Computed values

1. H2* dissociation to 2 H* on Ru(0001) pre-covered with 5.9 I atoms/nm², 1.02 nm² cell: optB88-vdW//rev-vdW-DF2 (remark: the same calculation in rev-vdW-DF2 missed its lab check on clean surfaces' barriers) reaction barrier measured from the adsorbed reactant 0.11 eV, reverse reaction barrier with respect to separately adsorbed products 0.29 eV, energy of the activated complex relative to the reactant in the gas phase -0.32 eV, transition-state destabilisation relative to the clean surface, both energies referenced to the gas (positive = less stable) 0.07 eV
2. gas-phase transition state leading from RhCl(CO)2 and CH3CH2I to the oxidative-addition product Rh(C2H5)ClI(CO)2, singlet path: ωB97X-D3(BJ) bond-breaking C···I distance 2.60 Å, breaking-bond C-I MBO 0.52, d(Rh–C) of the forming bond 2.41 Å, MBO(Rh···C) for the bond being formed 0.45, d(Rh–I) of the forming bond 2.56 Å, MBO(Rh···I) for the bond being formed 0.73
3. rutile GeO2 (P42/mnm), Sn on Ge's site, neutral: DFT-HSE06 d_Sn–O (4 nearest O) 2.00 Å, stretching force constant between tin and each of its 4 nearest oxygen atoms 12.4 eV/Å², Sn–O distance (5th to 6th nearest O atoms) 2.01 Å, bond-stretching force constant k between Sn and its 5th through 6th closest O atoms 11.1 eV/Å²
4. a-HfO2 (6.7 OH/nm²), O atom (bonded to C) of intact adsorbed CO, coverage 0.84 per nm²: r²SCAN on r²SCAN+rVV10 geometries (remark: one small patch, and a learned potential made the glass) Bader charge on O in the ground state -1.15 e
5. gas-phase dissociative ionization e⁻ + AlHPh → AlH + Ph⁺ + 2 e⁻: r²SCAN-D4//ωB97X-D3(BJ) (remark: not checked against measurements) thermochemical onset at 0 K 10.75 eV
6. Cl-passivated Si(001)-(2×1) with −1.5% biaxial in-plane strain, reaction SiH4(g) + Cl* → H* + SiH3Cl(g) (exchange with a surface group; the two bonds swap partners) at a surface Si atom, 2.29 nm² cell: r²SCAN+rVV10 (remark: not checked against measurements) pre-reaction adsorption energy, negative when bound -0.13 eV, energy change on going from the separated reactants to the separated products -0.03 eV, reaction energy from separated reactants to adsorbed products, before desorption 0.17 eV
7. 4H-SiC (P63mc), Ga on Si's site next to a vacancy of C, on the hexagonal site of Si and the quasi-cubic site of C, net spin 0 μB at charge +1 and 1 μB at charge 0: DD-r²SCAN + one-dimensional multiphonon theory with HSE06 coupling (remark: other routes probably dominate; such values missed their lab check badly, and real capture can be far faster) hole capture cross section by direct multiphonon emission at 300 K for the defect in charge state 0 1.3e-24 cm²
8. CsCl-type NiAl: rev-vdW-DF2 highest phonon wavenumber, LO-TO splitting not included 362 cm⁻¹, ZPE 0.042 eV atom⁻¹, phonon entropy at 298 K per mole of formula units 53.2 J/(mol K)
9. isolated Cu⁰–Nb⁰ atom pair, lowest electronic state found, classical scattering by the repulsive part of the potential, by centre-of-mass energy: scalar-relativistic MP2 (remark: not checked against measurements; less sure, as one determinant describes the pair poorly) cross section for momentum transfer at an energy of 100 eV 3.84 Å², cross section for momentum transfer at an energy of 300 eV 2.43 Å², cross section for momentum transfer at an energy of 1000 eV 1.38 Å², cross section for momentum transfer at an energy of 3000 eV 0.743 Å²
10. Si vacancy near the interface of SiO2 on 4H-SiC(11-20), 6.8 Å into the 4H-SiC from interface 2, at a site bonded to 4 C: TASK (remark: one site in one model; the defect moves or rebonds away from this site; the same calculation in HSE06 missed its lab check) thermodynamic charge-state transition energy (+2/+1) measured from the valence band top of 4H-SiC 1.08 eV, thermodynamic charge-state transition energy (+1/0) measured from the valence band top of 4H-SiC 1.85 eV, thermodynamic charge-state transition energy (0/-1) measured from the valence band top of 4H-SiC 0.94 eV
11. gas-phase reaction SiCl3(NHEt) → SiHCl3 + HN=CHMe: CCSD(T)//PBE0-D3(BJ) (remark: not checked against measurements) enthalpy of reaction at 298 K 161.7 kJ mol⁻¹
12. the 180° domain wall on (110) in polar orthorhombic (Pca21) ZrO2, with the tetragonal pattern reversed and the polar layers in register: LDA on r²SCAN+rVV10 geometries (remark: not checked against measurements) domain-wall energy 151.4 mJ/m², wall-migration energy barrier for a single step of the entire wall, with O moving across the cation plane 38.2 mJ/m²
13. isolated Li⁰–Ne⁰ atom pair, lowest electronic state found, classical scattering by the repulsive part of the potential, by centre-of-mass energy: scalar-relativistic Hartree-Fock (remark: not checked against measurements) cross section for momentum transfer at an energy of 100 eV 1.19 Å², cross section for momentum transfer at an energy of 300 eV 0.469 Å², cross section for momentum transfer at an energy of 1000 eV 0.150 Å², cross section for momentum transfer at an energy of 3000 eV 0.0455 Å²
14. amorphous-phase InGaZnO4, reaction Zn-O + H2O → Zn-OH + H-O of one molecule with one Zn-O bond, at one 2.06 Å bond picked as typical, with the attacked Zn bonded to 5 O, and the leaving O to 1 Ga, 1 Zn and 2 In at angles of 95°, 104° and 125° to the bond: PBE0-D3(BJ) on r²SCAN+rVV10 geometries (remark: a learned potential made the glass) calculated zone-center band gap of the bare supercell before adding the molecule 3.24 eV
15. methylated amorphous SiO2 (a model of SiOCH), with 2.8 Si-CH3 and 1.4 OH per nm², reaction Ru(acac)2(CO)2 → Ru(acac)2(CO)* + CO (Ru(acac)2(CO)2 = bis(acetylacetonato)dicarbonylruthenium) at a full inhibitor layer of (dimethylamino)trimethylsilane (bound by SiMe3(NMe2) + H* → SiC3H9* + C2H7N; 0.7 per nm²), 1.45 nm² cell, gas at 10 Pa: transition-state theory on rev-vdW-DF2//r²SCAN+rVV10 (remark: not checked against measurements; one patch of a glass that a learned potential made; the slab may have a lower form; with estimated vibrations) log k (base 10, k in s⁻¹) for the surface reaction from the adsorbed state at 250 °C -9.8
16. β-Ga2O3 (C2/m, No. 12), Li_Ga, in its lowest form at each charge: DFT-HSE06 (remark: the supercell may bias an open shell's anisotropy; its two charges lie on unlike sites or axes; not checked against measurements) (-1/-2) charge transition level above the VBM at -1.5% hydrostatic volume change 1.641 eV, (-1/-2) charge transition level above the VBM at +1.5% hydrostatic volume change 1.571 eV, Fermi level above E_V at which the stable charge state changes between -1 and -2, with -2% biaxial strain in the (001) plane 1.648 eV, Fermi level above E_V at which the stable charge state changes between -1 and -2, with +2% biaxial strain in the (001) plane 1.420 eV, defect level E(-1/-2) − E_v, uniaxially stressed along [100] to -1% strain 1.605 eV, defect level E(-1/-2) − E_v, uniaxially stressed along [100] to +1% strain 1.604 eV